Calculated properties

LiVS2 (P-3m1) / r²SCAN / mass density: 3.21 g/cm³ / decomposition energy (negative if stable): -24 meV per atom / cohesive energy: 4.41 eV per atom
CoGaLiNb (F-43m), carriers: electrons / a model fitted to full electron-phonon transport (PBEsol, on bands fitted to HSE06's, with spin-orbit coupling) / highest direction-averaged electron power factor (PF), modelled by a fit to full matrix elements: 20 μW/(cm K²)